Q: What does phonons alone in PBEsol, at 300 K give for NaAgSb (space group P4/nmm, tetragonal)?
A: The mean free path of electrons at 300 K is 8.6 nm.

Task: estimate the phonons alone in PBEsol, at 300 K result for LiPt$_2$Cu (space group R-3m, rhombohedral).
Answer: mean free path of electrons at 300 K 21.6 nm

Q: What does phonons alone in PBEsol, at 300 K give for TiCuSn (space group P63mc)?
A: The mean free path of electrons at 300 K is 5.7 nm.

Q: What does phonons alone in PBEsol, at 300 K give for CsPd$_4$P$_3$ (space group P4/mmm, tetragonal)?
A: The mean free path of electrons at 300 K is 3.8 nm.

Task: estimate the phonons alone in PBEsol, at 300 K result for Mg$_3$N (space group P6$_3$/mmc, hexagonal).
Answer: mean free path of electrons at 300 K 11.9 nm

Q: What does phonons alone in PBEsol, at 300 K give for CuBe$_2$AlB$_2$ (space group P-4m2, tetragonal)?
A: The mean free path of electrons at 300 K is 12.6 nm.

Q: What does phonons alone in PBEsol, at 300 K give for ZrZnIn$_2$ (space group P4/mmm, tetragonal)?
A: The mean free path of electrons at 300 K is 20.2 nm.

Task: estimate the phonons alone in PBEsol, at 300 K result for B20 nickel monosilicide.
Answer: mean free path of electrons at 300 K 7.4 nm

Q: What does phonons alone in PBEsol, at 300 K give for NaPdH (space group P-6m2)?
A: The mean free path of electrons at 300 K is 22.4 nm.

Q: What does phonons alone in r2SCAN, at 300 K give for Zr4Re3 (space group P6/mmm)?
A: The mean free path of electrons at 300 K is 5.3 nm.

Q: What does phonons alone in PBEsol, at 300 K give for ReGa (space group P6$_3$/mmc, hexagonal)?
A: The mean free path of electrons at 300 K is 5.4 nm.

Task: estimate the phonons alone in PBEsol, at 300 K result for B2 HoZn.
Answer: mean free path of electrons at 300 K 1.9 nm